Calculated properties

We ran r2SCAN+rVV10 on Al3Co2Nb3 (space group P-62m, hexagonal) and found that its DOS within ~0.2 eV of E_F is 0.353 states/eV per atom, its spin polarization around the Fermi energy is -6.41 % and its maximum spin magnetic moment on a single atom is 1.092 μ_B. When strontium mononitride (SrN) (space group C2/m, monoclinic) is calculated with optPBE-vdW, the DOS within ~0.2 eV of E_F is 0.527 states/eV per atom. We ran WC on MoLiPO (space group Pmma, orthorhombic) and found that its DOS within ~0.2 eV of E_F is 0.633 states/eV per atom. We ran PBEsol on Zr4Mg5 (space group I4/mmm, tetragonal) (-1% biaxial strain in the (110) plane) and found that its DOS within ~0.2 eV of E_F is 0.741 states/eV per atom, its strain energy is 1.236 meV atom⁻¹ and its average in-plane stress (σ_xx + σ_yy)/2 (tensile > 0) is -0.949 GPa. We ran LDA on Ti2S (space group P63/mmc) (on the lattice of Hf2S) and found that its DOS within ~0.2 eV of E_F is 0.954 states/eV per atom. When Al3InN3Sb (space group P3m1, trigonal) is calculated with r2SCAN+rVV10, the DOS within ~0.2 eV of E_F is 0.118 states/eV per atom. When Ni2AuCuIn2 (space group P-6m2) is calculated with LDA, the DOS within ~0.2 eV of E_F is 0.484 states/eV per atom. When rhombohedral Bi (space group R-3m) (+1.5% uniaxial strain along [11-20]) is calculated with PBEsol (remark: doubtful: the k-mesh, or the interpolation on it, may be too coarse), the DOS within ~0.2 eV of E_F is 0.112 states/eV per atom.